Calculated properties

| compound | symmetry | theory | min. optical phonon freq. at Γ (imag. as negative) [cm^-1] |
|---|---|---|---|
| ScNiP | F-43m | DFT (PBEsol) | 259.1 |
| mercurous oxide | Pn-3m | r2SCAN meta-GGA | -270.1 |